With r²SCAN, we obtain for TiMnCo₄Sn₂ (space group P4/nmm, No. 129) ((2+2) SL) a heat of formation of -0.27 eV per atom.

Calculations on NbMo₂Al (space group P4/mmm, No. 123) with r²SCAN yield a density of states within about 0.4 eV of the Fermi energy of 0.864 states/eV per atom.

Calculations on Cs₂PtH₂ (space group I4/mmm, No. 139) with DD-r2SCANH yield a theoretical band gap of 2.94 eV.

With PBEsol+DMFT, we obtain for HfNi₄Hg (space group F-43m, No. 216) a largest persistent d-electron local moment in the paramagnet of 0.083 μ_B, a largest unscreened (instantaneous) d-shell local moment of 1.002 μ_B and a mass enhancement m*/m of 1.444.

With HSE, we obtain for MnIr₂Co (space group P4/mmm, No. 123) a net magnetic moment μ of 1.28 μB/atom.

Calculations on CrFeCoRu (space group I-4m2) (1 + 1 superlattice) with LDA yield a density of states within about 0.4 eV of the Fermi energy of 1.380 states/eV per atom, a spin polarization near the Fermi level of -1.31 % and a largest on-site spin moment of 0.646 μ_B.

Calculations on HfVSe4 (space group P-3m1) (1 + 1 superlattice) with HSE06+D3(BJ) (remark: doubtful) yield a theoretical band gap of 0.26 eV.

Calculations on a 2D sheet of WSTe (parallel-stacked bilayer, S on top of W) with r2SCAN+D3(BJ) (remark: doubtful: the gap is so narrow that the bands may be crossed or inverted) yield a theoretical minimum direct band gap of 0.464 eV.

With LAK, we obtain for Cu₃Ni₃Sn₂ (space group P-6m2, No. 187) ((1+1) SL) a R(589 nm) of 52.52 %, a real refractive index (589 nm) of 2.389, an extinction coefficient at 589 nm of 2.940, a real refractive index (193 nm) of 1.546 and an extinction coefficient at 193 nm of 2.043.

Calculations on O1-NiO₂ with HISS+SOC yield a directionally averaged hole effective mass (harmonic mean) of 1.994 m₀.

Calculations on K₆OSeS (space group P-3m1, No. 164) ((2+2) SL) with GGA-PBEsol yield a directionally averaged hole effective mass (harmonic mean) of 1.500 m₀, a Hill shear modulus of 12.77 GPa, an E_VRH of 31.92 GPa, an elastic tensor component C11 of 37.43 GPa, an elastic tensor component C12 of 8.85 GPa and an elastic tensor component C13 of 15.71 GPa.

With SevenNet-l3i5+D3(BJ) (machine-learned potential), we obtain for a 2D sheet of LuOBr (parallel-stacked bilayer, Br on top of Br) an interlayer binding energy E_b of the two sheets of 0.188 J m-2.

With r²SCAN, we obtain for HfZrGa₂Sn₄ (space group Cmme, No. 67) ((2+2) SL) a heat of formation of -0.12 eV per atom.

With r²SCAN, we obtain for Rb₂Al₂BiAsH₂ (space group Pm, No. 6) ((3+3) SL) a theoretical band gap of 1.64 eV.

Calculations on HfMn2As2 (space group I4/mmm) with revTPSS yield a density of states within about 0.4 eV of the Fermi energy of 0.821 states/eV per atom.

Calculations on a sheet of MgSnSi2O6 (two layers, parallel, Sn over Mg) with HSE06+D3 (remark: doubtful: two programs disagree under rev-vdW-DF2) yield a theoretical minimum direct band gap of 2.579 eV.

With CHGNet 0.3.0 (machine-learned potential), we obtain for CoNiGa₂ (space group P4/mmm, No. 123) ((2+2) SL) a volume per atom of 12.2 Å^3/atom.

Calculations on Hf3Zr3FeSe2 (space group P-62m) (1 + 1 superlattice) with HSE yield a heat of formation of -0.58 eV per atom.

Calculations on Cs2PdBiSb (space group Amm2) (1 + 1 superlattice) with HSE yield a volume per atom of 41.3 Å^3/atom.

Calculations on Sc₂NiRuGa₂ (space group Pmma, No. 51) ((2+2) SL) with r²SCAN yield a density of 6.848 g/cm³, an average nearest-neighbor distance of 2.638 angstrom, a cell parameter a of 5.160 angstrom, a cell parameter along the b axis of 5.183 angstrom, a c lattice constant of 14.11 angstrom and a mean separation ⟨d⟩ between ruthenium and its 12 closest neighbors of 2.792 angstrom.

With r²SCAN, we obtain for BiSbTe2Se2 (space group Cm) (1 + 1 superlattice) (remark: doubtful) a directionally averaged hole effective mass (harmonic mean) of 0.275 m₀.

With HSE, we obtain for Ba₂Co₃Rh₃Pb₄ (space group P6/mmm, No. 191) ((1+1) SL) (remark: doubtful) a volume per atom of 23.0 Å^3/atom.

Calculations on HfLi2AgAuHg (space group Pc) (2 + 2 superlattice) with GGA-PBEsol yield a volume per atom of 17.4 Å^3/atom.

Calculations on TiVB₂ (space group P2₁/c, No. 14) ((2+2) SL) with MS1 (remark: doubtful: it includes the strain energy of another functional's geometry) yield a heat of formation of -0.80 eV per atom.